Crystal	Symmetry	System	experiment	Theory	Remark	Surface energy [J/m²]
Fe2CoNi	Cm	(010) surface, 3.8 Å film	-	EAM (force field)	-	2.0
TlSe(101) surface	I4/mcm	7.8 Å film	-	PET-OMAD-S (machine-learned potential)	doubtful: the cells may differ in a second way, such as a distortion that only some of them made, so their differences needn't come from the stated change	0.4
alpha-cristobalite SiO2	P41212	(001) surface, 8.8 Å film	SiO2 (amorphous): mean surface energy = 0.26 J/m² (siloxane (Si-O-Si) surface)	PBEsol	-	2.1
TaSnS2	P63/mmc	(11-20) surface, 8.2 Å film	-	r2SCAN+rVV10	doubtful: it includes the strain energy of another functional's geometry	1.3
HfO2	P42/nmc	(100) surface, 8.9 Å film	-	PBEsol	-	1.6
clinopyroxene MgGeO3	C2/c	(001) surface, 5.1 Å film	-	PBEsol	-	1.2
Al₃SbAs₂(11-20) surface	P3m1	4.2 Å film	-	PBE	-	0.5
B27 FeB(001) surface	-	4.0 Å film	-	LDA	doubtful: it includes the strain energy of another functional's geometry	3.4